DFT results

nitrogen dangling bond with three Ga neighbours plus an added F atom, near the interface of an Al2O3 on GaN(0001) stack, N-face GaN(000-1)/Al2O3, interface no. 2, 1.3 Å on the GaN side / r²SCAN (remark: one site in one model; the site was built around H, so may be tight; a lower structure may be missing; the passivant doesn't stay bonded at the defect; the defect moves or rebonds away from this site; not checked against measurements) / passivation reaction energy (negative if exothermic) exchanging atoms with F2 molecules (Fermi level at mid-gap of GaN) -2.01 eV / passivation reaction energy (negative if exothermic) from HF, releasing 1/2 H2 (Fermi level at mid-gap of GaN) 0.81 eV
H-terminated Ge(001)-(2×1) except at the reaction site, reaction AsH2C(CH3)3(g) → AsHC(CH3)3* + H* (dissociative adsorption; AsHC(CH3)3 goes to the Ge atom and H to the Sn atom) at the two atoms of one dimer (bare Ge and bare Sn), slab model with a 2.56 nm² lateral cell / HSE06-D3(BJ)//r2SCAN+rVV10 (remark: not checked against measurements) / adsorption energy before reaction (negative if bound) -1.52 eV / reaction energy (from the separated reactants to the product) -1.79 eV
amorphous In-Ga-Zn oxide (In:Ga:Zn = 5:1:3), O vacancy holding one H (charge 0; as H on metal; the missing O was bonded to 1 Ga and 2 Zn; nearest metals Zn at 1.6 Å, Zn at 2.0 Å, Ga at 2.3 Å, In at 3.1 Å and Ga at 3.4 Å) / HSE (remark: not checked against measurements; a learned potential made the glass; it may ionize in a larger cell) / energy relative to the mean of the two neighbouring charge states (positive if this form is never stable) 1.09 eV
single Pt self-adatom on Pt(111) under 3% biaxial tension / GGA-PBEsol (remark: not checked against measurements) / hopping diffusion barrier in the easiest direction 0.428 eV
monoclinic-phase HfO2(001) capacitor with TaN(001) electrodes, Ta atom (bonded to 1 O at 2.02 Å and 5 N at 2.06 to 2.22 Å; bonded to the added O; 2.3 Å into the electrode from the electrode's outer plane) at interstitial O (3.4 Å into the electrode from the electrode's outer plane) in a stack / LAK ΔSCF on r2SCAN geometries (remark: atoms' shifts narrowly missed their lab check; one small model of the interface; the stack has a lower, rebuilt form; includes a wider rearrangement of the stack) / core-level Ta 4f binding-energy shift (relative to the same atom without the defect) 0.77 eV
aqueous conversion of [In(C2H3O2)3(H2O)3] (octahedral, singlet, ligand bound by 3 carboxyl O) to [In(C2H3O2)3(H2O)] (capped trigonal prismatic, singlet, ligand bound by 6 carboxyl O), balanced by liquid water; ligand, in any protonation state: acetate / ωB97M-V/SMD//B3LYP-D4 with no outer waters (remark: not checked against measurements) / standard Gibbs energy change at 25 °C -14.8 kJ/mol
CH3CH2I on MeCp-covered Ru(0001) (MeCp coverage 1.9 nm⁻²), slab area 1.59 × 10⁻¹⁴ cm² per cell / rev-vdW-DF2 (remark: this method missed its lab check on clean surfaces) / adsorption energy (negative if bound) -1.20 eV
free-standing HfO2 slab (parent phase: monoclinic P21/c, orientation: (-111), cation layers: 6), with 2 H2O taken up on each face, doped with 1 Al for Hf and 1 interstitial H per 44 Å² cell, dopants in the outermost cation layer / LDA on r2SCAN+rVV10 geometries (remark: not checked against measurements; sensitive to the arrangement of H) / change on doping in the vacuum-level step (face near the dopants minus far face) -0.20 eV
β-Si3N4 (0001) surface with NH2 and NH densities of 6.0 and 6.0 nm⁻², respectively, reaction N-SiH2Cl* + NH3 + NH3 → N-SiH2(NH2)* + NH3·HCl (co-reactant's ligand exchange; following N-H* + SiH2Cl2 → N-SiH2Cl* + HCl; the grafted Si is bonded to one NH of the surface), slab model with a 1.50 nm² lateral cell / rev-vdW-DF2//r2SCAN+rVV10 (remark: not checked against measurements) / co-adsorption energy of both molecules before reaction (negative if bound) -0.58 eV / reaction energy (from the separated reactants to the adsorbed products, before desorption) -0.51 eV
CoCl2 adsorbate on the silicon-terminated (111) face of CoSi2 already covered by 16.1 additional silicon atoms per square nanometer, slab area 1.12 × 10⁻¹⁴ cm² per cell / rev-vdW-DF2 (remark: it may split as it lands) / shortest bond from adsorbate Co to surface Si 2.12 Å / shortest bond from adsorbate Cl to surface Si 2.23 Å / Co-Cl bond length within the adsorbate 2.35 Å
clean Ge(001)-(2×1) surface, ε_xx = ε_yy = −1.5%, reaction SiH3CH3(g) → SiH2CH3* + H* (dissociative adsorption) at the two atoms of one dimer (bare Ge and bare Ge), slab model with a 2.48 nm² lateral cell / RPBE//r2SCAN+rVV10 (remark: r2SCAN+rVV10 missed its lab check on barriers) / activation barrier (from the adsorbed state) 0.64 eV / transition-state energy (relative to the separated reactants) 0.84 eV / reverse barrier 1.57 eV / overall barrier (largest rise from any state to a later one) 0.84 eV
amorphous In-Zn-O with In:Zn = 1:2, O atom (bonded to 2 In and 1 Zn; 2.84 Å from the defect) at an O vacancy holding one H (charge -1; as H on metal; the missing O was bonded to 3 In and 2 Zn; nearest metals In at 1.8 Å, Zn at 2.1 Å, In at 2.3 Å, In at 2.8 Å and Zn at 2.9 Å) / HSE06 on r2SCAN geometries (remark: such values missed their lab check; a learned potential made the glass; it may ionize in a larger cell; metals trap two of the electrons, and in HSE06 such forms are almost never as stable as charge +1) / quadrupole coupling C_Q of ¹⁷O 3.49 MHz
Cu [#225], iodine atoms randomly occupying copper lattice sites, defect-to-lattice-site ratio 2.9:100 / r2SCAN on PBEsol geometries / rough share of the projected density of states at the Fermi level (on Cu) 98 % / rough share of the projected density of states at the Fermi level (on I) 2 %
AlN(000-1)-(2×2)-Al_ad, clean surface, reaction N2H4(g) → N2H3* + H* (dissociative adsorption; N2H3 goes to the Al adatom and H to the N rest atom) at an adatom and the nearest rest atom (bare Al and bare N), slab model with a 1.00 nm² lateral cell / transition-state theory on ωB97M-V//r2SCAN+rVV10 (remark: r2SCAN+rVV10 missed its lab check on barriers) / log10 of the rate constant of crossing the barrier in s⁻¹ (from the adsorbed state, 1100 °C) 10.4 / log10 of the rate constant of crossing the barrier in s⁻¹ (from the adsorbed state, 1350 °C) 10.7 / log10 of the rate constant of crossing the barrier in s⁻¹ (from the adsorbed state, 1600 °C) 11.0
reaction Al(N(CH3)2)3* → Al(N(CH3)2)2* + N(CH3)2* on Al/Cu-terminated η2-CuAl(001) (axes b < c < a) / rev-vdW-DF2 / Al-N distance in the transition state (breaking bond) 3.56 Å / magnitude of the transition state's imaginary frequency (rigid slab) 88 cm-1 / net Bader charge on the adsorbate in the transition state -0.55 e / zero-point correction to the forward barrier -0.05 eV
gas-phase oxidative addition TaHCp2 + Si2H6 → TaH(SiH3)2Cp2 / transition-state theory with Eckart tunneling on r2SCAN-D4//ωB97X-D3(BJ) (remark: the same calculation in ωB97M-V missed its lab check on rates; spin-contaminated; needs a change of spin, so may be far slower; may be far slower at low pressure; strong spin-orbit coupling is left out) / log10 of the rate constant in cm³ molecule⁻¹ s⁻¹ (100 °C, singlet path, high-pressure limit) -19.7 / log10 of the rate constant in cm³ molecule⁻¹ s⁻¹ (200 °C, singlet path, high-pressure limit) -18.7 / log10 of the rate constant in cm³ molecule⁻¹ s⁻¹ (300 °C, singlet path, high-pressure limit) -18.0 / log10 of the rate constant in cm³ molecule⁻¹ s⁻¹ (400 °C, singlet path, high-pressure limit) -17.5